First-principles data

* ScKTe2 (P-3m1): PET-OMAD-S (machine-learned potential) K_0 31 GPa
* Cs4Sn4BrCl11 (Pm): PET-OMAD-S+D3(BJ) (machine-learned potential) K_0 21 GPa
* CsCl-type TiRu: DFT-PBEsol K_0 234 GPa
* CuCoSr2 (R3m): MACE-MPA-0 (machine-learned potential) K_0 23 GPa